Simulation summary

At the PBEsol level, the band of the symmetric Ge-O stretch of OH bonded to Ge (one mode per cell) at the reacting site before the step Ge-O-H* + Hf(NMe2)4 → Ge-O-Hf(NMe2)3* + HNMe2 (earlier: GeCl4 binds at O-H and loses Cl as HCl, then H2O replaces the grafted group's Cl with OH, releasing HCl (three times)) on α-cristobalite SiO2(101) surface with 4.9 single silanol groups per nm² (supercell cross-section 1.6 nm²) (remark: not checked against measurements; less sure, as it couples to atoms that were held) shows an infrared intensity (per cell, field normal to the surface) of 4.3 km/mol.